Computed values

crystal	space group	system	theory	result
NbO8TaV2	Immm	Ta_V^{×} center, supercell of 36 atoms	DFT (r2SCAN)	density of states within about 0.4 eV of the Fermi level 0.266 states/eV per atom; spin polarisation near the Fermi level 81.54 %; net spin moment of the cell 11.98 μB; largest spin moment on one atom 1.836 μB
Al2BiSb	I-42d	(110) surface plane, 13.3 Å thin film	r²SCAN+rVV10	calculated band gap 0.76 eV
Nb4RhTa3	P4/mmm	-	DFT (PBEsol)	elastic constant C33 287.5 GPa; elastic constant C44 49.33 GPa; Poisson's ratio (Hill average) 0.387; longitudinal speed of sound in a polycrystal 4.699 km/s; transverse speed of sound in a polycrystal 2.016 km/s; elastic Debye temperature 263.4 K
MoN2	P-6m2	(11-20) surface, 14.4 Å film	DFT (PBEsol)	calculated band gap 0.00 eV